DFT results

[LDA] tetragonal Bi3Mg4Rb (space group P4/mmm, tetragonal): conduction-band effective mass = 0.31 m_0